First-principles data

| formula | space group | case | functional | result |
|---|---|---|---|---|
| Zr(SeO3)2 | No. 4 | - | r²SCAN+rVV10 | theoretical lowest direct bandgap 4.65 eV |
| RbNbO3 | No. 160 | - | DD-RSH-CAM with spin-orbit coupling | theoretical DD-RSH-CAM minimum direct gap minus fundamental gap 0.83 eV |
| Nb2V | No. 164 | - | r²SCAN+D4 | largest atomic magnetic moment 1.36 μB; saturation magnetization 0.22 T; unsigned degree of spin polarisation at E_F 5 %; ferromagnetic stabilization energy relative to the lowest competing magnetic order 48 meV per magnetic atom |
| Na2(N3)Cl | No. 166 | - | DD-r²SCANH | energy by which the lowest direct gap exceeds the band gap with the DD-r2SCANH functional 0.02 eV |
| Sc3Hf6Ir6PdPt2Bi3Sb6 | No. 44 | - | Meep, on r²SCAN with the gap of HSE06 | wire-grid PER at 365 nm 54.0 dB; wire-grid transmission for the passed polarisation at 365 nm 57 % |
| KNaCaSiS4 | No. 4 | temperature: 300 | DFT-r2SCAN | phonon thermal conductivity along the c axis at 300 K from r2SCAN Boltzmann transport calculations 0.69 W/m·K |
| La4NiGa6Al6 | No. 229 | - | a learned potential, at 300 K with vibrations, on a structure that the potential relaxed and DFT didn't | V(300 K) from an ML potential including phonons 20.48 Å3/atom |
| Ba2Hg(BO3)2 | No. 58 | - | r²SCAN0, of the electrons alone, at long wavelengths | birefringence 0.175; n 1.617 |
| K2MgAu2 | No. 71 | - | r²SCAN+rVV10 | net spin moment 0.00 μ_B/atom |
| Bi3Te4 | No. 166 | - | r²SCAN+rVV10 | density ρ 7.83 g/cm3; energy above the convex hull of competing phases 68 meV/atom; atomization energy per atom 2.71 eV atom⁻¹; N(E_F) 0.47 per eV per atom |
| MgGeN2 | No. 122 | temperature: 300 | Boltzmann equation in the hybrid HSE06 | average κ_L at 300 K (HSE06, BTE) 68.85 W/m·K; HSE06 lattice thermal conductivity along the least conductive direction at 300 K 67.0 W/m·K; κ_L,max/κ_L,min at 300 K (HSE06, BTE) 1.08; average phonon linewidth-to-frequency ratio at 300 K from the Boltzmann transport equation with HSE06 0.36 %; off-diagonal share of the lattice thermal conductivity at 300 K in an HSE06 BTE calculation 0.57 % |
| Cs2Ni2(SeO4)3 | No. 198 | - | r²SCAN+U | density ρ 4.77 g/cm3; energy above the convex hull of competing phases 12 meV/atom |
| Mg2AuGa8 | P4/mmm | (313) surface | DFT-r2SCAN | surface formation energy 0.60 J/m^2 |
| PrOs4B4 | No. 86 | - | DFT-r2SCAN | atomic volume 12.8 Å3/atom |
| Zn2PI | Pna21 | bands: hse06, direction: fastest, kelvin: 300, field: 100, length: 50 | ensemble Monte Carlo (on r²SCAN's valleys corrected by HSE06) | longitudinal electron mobility (∥ E, Monte Carlo) 270 cm² V⁻¹ s⁻¹ |
| Sc3GeSe2 | Immm | (103) surface | DFT-r2SCAN | work function 3.39 eV |